Simulation summary

formula, space group, system, functional, remark, result, experiment
cuprite Cu2O, -, +4.5% shear strain between [110] and [001], LDA, without LO-TO splitting, ω_max(Γ) 697 cm^-1, "unstrained Cu2O (Pn-3m): highest zone-centre phonon 79 meV, or 637 cm⁻¹ (Γ4- (Γ15-) mode)"
TiTa3Nb2C3, "P3m1, no. 156", -, PBEsol, without LO-TO splitting, ω_max(Γ) 657 cm^-1, -
Ti3Mn, "Immm, no. 71", at 6 GPa, r²SCAN, -, computed band gap E_g 0.00 eV, -
HfTi4Mn, "C2/m, no. 12", -1.2% biaxial strain in the (001) plane, r²SCAN, without LO-TO splitting, ω_max(Γ) 307 cm^-1, -
La2SnSe4, "C2/m, no. 12", -, PET-OMAD-S (machine-learned potential), -, volume per atom 31.2 Å^3/atom, -
layered LiMoO2, R-3m, at 2 GPa, HSE06, -, N(E) within ~0.2 eV of E_F 0.181 states/eV per atom; mean Fermi velocity ⟨v_F⟩ 8.407 10⁵ m/s, -
WRh7, "Fm-3m, no. 225", -, HSE06, -, ΔE_f -0.14 eV/atom, -
AgAu5Cd2, I4/mmm, -, HISS, -, volume per atom 18.0 Å^3/atom, -